Calculated properties

Formula & Space group & Case & Theory & Result \\
\hline
monoclinic ZrSSe & Pm & Nb(Zr) center (next to 4 S and 2 Se), sublattice concentration 1/8 & BEEF-vdW & calculated E_gap (HOMO-LUMO) 0.000 eV \\
MoRhCo2 & P3m1 & (11-20) surface, 6.6 Å film & DFT-PBEsol & electronic density of states near the Fermi level (within about 0.2 eV) 1.319 states/eV per atom; DOS spin polarization near EF -33.31 %; largest single-site spin moment (m_max) 1.918 μB \\
hexagonal TaNbMo4P6 & P-6m2 & Sb(P) center (next to 3 Mo and 3 Ta), sublattice concentration 1/18 & MGGAC & electronic density of states near the Fermi level (within about 0.4 eV) 0.444 states/eV per atom \\
cubic calcium nitride fluoride & Fd-3m & (001) surface plane, t_film = 7.4 Å & N12 & EA 1.34 eV \\
monoclinic In4AlP2As3 & Cm & - & r2SCAN0 & calculated largest energy gap near the Fermi level 1.867 eV; calculated E_gap (HOMO-LUMO) 1.867 eV \\
orthorhombic Mo5Cr3N8 & Pmm2 & B(i) (q = 0) center, 32 atoms per supercell & DFT-r2SCAN & largest host-atom relaxation distance 0.984 angstrom \\
orthorhombic nickel trialuminide & Pmmm & Cu(Ni) center, sublattice concentration 1/8 & DFT-r2SCAN & a-axis lattice constant 2.771 angstrom; cell parameter along the b axis 3.681 angstrom; c-axis lattice parameter 5.435 angstrom; average distance from the dopant site to its 12 nearest neighbors 2.692 angstrom; ΔV_atom/V_atom 0.779 % \\
tetragonal MgTl2SnTe4 & I-42m & Vac(Sn) (q = 0) center, 32-atom supercell, elemental reference states & MACE-MPA-0 (machine-learned potential) & formation energy E_f 1.33 eV \\
monoclinic Mg3GaAlN4 & Cc & Co(Al) center, sublattice concentration 1/4 & DFT-PBEsol & calculated E_gap (HOMO-LUMO) 0.117 eV \\
MgZnMo2O8 & P2 & Ta substituting for Mo (site 1 of 2), 1 in 4 & DFT-PBEsol & net spin magnetization integrated over the cell 0.999 μB; largest single-site spin moment (m_max) 0.097 μB \\
Pb4Se3Te & I4/mmm & - & DFT (LDA) & calculated E_gap (HOMO-LUMO) 0.120 eV \\
tetragonal Y3CuAg2 & P4/mmm & - & DFT-PBEsol & shear modulus (VRH average) 33.40 GPa; modulus of elasticity (Hill average) 87.43 GPa; stiffness matrix element C11 113.8 GPa; stiffness matrix element C12 53.42 GPa; stiffness matrix element C13 60.55 GPa; stiffness matrix element C33 110.3 GPa \\